HfCu8In3 (Cm), Ag_In (next to 12 Cu, 3 Hf and 1 In), 1/9 substitution
functional: HSE06 hybrid DFT
average DOS within approximately ±0.4 eV of the Fermi level: 0.177 states/eV per atom

Ba3Fe2InO9 (P-3m1), Mn_Fe, 1/4 substitution
functional: r2SCAN meta-GGA
average DOS within approximately ±0.4 eV of the Fermi level: 0.149 states/eV per atom
spin polarization near the Fermi level: 26.80 %
net spin magnetic moment per cell: 13 Bohr magnetons
largest on-site spin moment: 3.066 Bohr magnetons